| crystal | symmetry | case | functional | remark | result |
|---|---|---|---|---|---|
| gas-phase silylation Ni(EtCp)2 + SiH4 → Ni(EtCp)(SiH3) + EtCpH | - | EtCpH: 1-ethylcyclopentadiene | ωB97X-D3(BJ) | - | reacting Ni-C bond length in reactant 1 2.18 angstrom; Mayer's bond order for the reacting nickel-carbon bond in the first-listed reactant 1.85; first reactant's Hirshfeld charge on nickel 0.22 e; length of the reacting H–Si bond in the second reactant 1.48 angstrom; Mayer bond order (MBO) of the reactive H–Si bond in the second reactant 0.96 |
| CO-for-Se substitution in a free-standing octahedral (1T) PtSe2 monolayer | - | - | dielectric-dependent range-separated hybrid r²SCAN | such values missed their lab check | donor level (+1/0) above E_v 0.50 eV; donor level (+1/0) below E_c 1.98 eV; vacuum-referenced (+1/0) charge transition level -5.95 eV; acceptor level (0/-1) above E_v 1.62 eV; acceptor level (0/-1) below E_c 0.86 eV; vacuum-referenced (0/-1) charge transition level -4.82 eV |
| gas-phase conversion of Mo(CH2CHCH2)4 to Mo(CH2CHCH2)3Cl via protonolysis by HCl with release of CH3CHCH2 | - | - | PBE0-D3(BJ)//ωB97X-D3(BJ) | the same calculation in ωB97M-V missed its lab check on activation energies | ΔH_TS (298 K, singlet, step 2 of 2, vs. separated reactants) 57.2 kJ mol⁻¹ |
| fluorinated monoclinic HfO2(-111), with 18.3 F per nm² | - | surface Hf atom (bonded to 3 O and 4 F, and to O of the adsorbate; 2.2 Å below the adsorbate-free surface's top heavy atom) beside intact adsorbed W(CO)6, coverage 0.76 per nm² | PBEsol ΔSCF on r²SCAN+rVV10 geometries | its lab check passed, but had no case like this; the surface is metastable, as it has a lower form; a bond of the surface opens; less sure, as electrons probably drifted into a level that the hole pulls down; less sure for a transition metal in a compound | hafnium 4f7/2 core-electron binding energy shift (ΔCEBE) from the same level in the substrate 0.92 eV |
| reaction Ru(cymene)* → Ru(cyclo[C(CH(CH2)(CH3))CHCHC(CH3)CHCH])* + H* on Ru(10-15) | - | cymene: p-cymene | harmonic transition-state theory on rev-vdW-DF2 | this method missed its lab check on barriers; an adsorbate's ring lies on the surface, and has nearly left its metal | log10 of the rate constant of the forward reaction in s⁻¹ at 200 °C 9.9; log10 of the rate constant of the forward reaction in s⁻¹ at 300 °C 10.4; log10 of the rate constant of the forward reaction in s⁻¹ at 400 °C 10.9 |
| extra Ti atom in organosilicate glass (SiCOH), CH2 bridge fraction 25% | - | mean over the most stable site of each cell | PBEsol on r²SCAN geometries | not checked against measurements; the glass is a bond-switching model | double donor level (+2/+1) above E_v 1.27 eV; donor level (+1/0) above E_v 3.25 eV |
| rock salt AlN with Sr on 4.17% of the cation sites and Hf on 4.17% of the cation sites | - | stress-free, one quasi-random Al44Sr2Hf2N48 cell | DFT (LDA) | not checked against measurements | a lattice parameter 4.102 angstrom |
| Si0.5Ge0.5(100)-(2×1):Cl surface with one Cl bonded to each dimer atom | - | one impact of a neutral 25 eV Kr atom, perpendicular incidence, target point 0.1 Å from the highest Si, line 0.64 Å from Cl lying 1.9 Å above the top and 0.10 Å from Si lying at the top, substrate at 0 K, snapshot at the projectile's force maximum | DFT-r2SCAN | not checked against measurements; one trajectory, not a mean | potential energy with respect to the substrate at rest and the projectile at infinite separation 8.33 eV |
| clean 2×1-reconstructed Si(001) surface | - | band of the scissor of GeH2 bonded to two Ge (mixed with the scissor of GeH2 bonded to Ge; one mode per cell) at the reacting site after the step Ge2H6(g) → Ge2H5* + H* (at the two atoms of one dimer (bare Ge and bare Ge)), cell area 2.4 nm² | rev-vdW-DF2 | the product may have lower forms | ω_harm 816 cm⁻¹ |
| TiN(111), with a full layer of O in the places of the next N, and H on one O in three | - | Ti atom (in Cl3Ti; bonded to 3 Cl, and to 3 O of the surface) of the adsorbed product of the step O-H* + TiCl4 → O-TiCl3* + HCl, coverage 1.08 per nm² | r²SCAN ΔSCF on r²SCAN+rVV10 geometries | not checked against measurements; an idealized termination; the product may have lower forms; less sure for a transition metal in a compound | shift in Ti 2p3/2 core ionisation energy (binding energy plus adsorbate-free surface work function) relative to titanium attached to 4 Cl in TiCl4 gas -5.30 eV; initial-state Ti 2p3/2 binding energy shift (vs. Ti bound to 4 Cl in gaseous TiCl4, work function of the adsorbate-free surface added) -1.43 eV; final-state (FS) term of the Ti 2p3/2 CLS (ref. Ti bound to 4 Cl in TiCl4 gas, adsorbate-free surface WF added) -3.87 eV |
| α-cristobalite SiO2(101) surface with 4.9 single silanol groups per nm² | - | band of the O-H stretch of OH bonded to Zn (one mode per cell) at the reacting site before the step Zn-O-H* + HfCl4 → Zn-O-HfCl3* + HCl (earlier: ZnMe2 binds at O-H and loses Me as CH4, then H2O replaces the grafted group's Me with OH, releasing CH4), cell area 1.6 nm² | DFT-PBEsol | not checked against measurements; rough, from few k-points | I_IR per cell (in-plane, x + y) 51 km/mol |
| Ga1 N1 | No. 186 | Ti substituting for Ga at an a-type threading edge dislocation (TED), Burgers vector 1/3⟨11-20⟩, line along [0001], glide plane (1-100), core structure: 8 ring, one defect per 10.4 Å of line | DFT-r2SCAN | this method missed its lab check in Si; the clean core has a lower form, which was corrected for; the core shifts or is rebuilt, so it depends on the defects' spacing | binding energy to the dislocation in charge state +1 (positive = attractive) 0.99 eV |
| aqueous conversion of [Pt(C2H6NO)(H2O)2]⁺ (square planar, singlet, ligand bound by 1 alcohol O and 1 amine N) to [Pt(C2H7NO)(OH)(H2O)2]⁺ (square planar, singlet, ligand bound by 1 amine N, protonated at alcohol O) | - | balanced by liquid water; ligand, in any protonation state: ethanolamine | ωB97M-V/SMD//B3LYP-D4 with 12 explicit outer waters and a learned potential's vibrations | not checked against measurements; unsure by about 10 kJ/mol | standard free energy change ΔG° at 25 °C 11.0 kJ mol⁻¹ |
| *CH2CHC → *CHCHC + *H on Ni2Al3(10-11) (Al-terminated) | - | - | RPBE//rev-vdW-DF2 | - | activation barrier relative to the adsorbed reactant 1.12 eV |
| individual Si atom on the (111) surface of Au | - | - | transition-state theory on RPBE with r²SCAN+rVV10's prefactor | the same calculation in r2SCAN+rVV10 missed its lab check on barriers | single-path hopping rate in the most favorable direction at 25 °C 1.1e+10 s⁻¹; single-path hopping rate in the most favorable direction at 100 °C 3.7e+10 s⁻¹; single-path hopping rate in the most favorable direction at 250 °C 1.5e+11 s⁻¹ |
| a free-standing (001) film of 6 cation layers cut from monoclinic (P21/c) ZrO2 | - | 2×1 cell, bare, doped with 1 Be for Zr and 1 O vacancy per 54 Å² cell, dopants in the middle layers | LDA on r²SCAN+rVV10 geometries | not checked against measurements; the doped film is only metastable | E_sol(Be) per Be, wurtzite BeO absorbed, monoclinic ZrO2 expelled 2.505 eV per Be; absolute difference in vacuum-level step between the doped and undoped films 0.24 eV |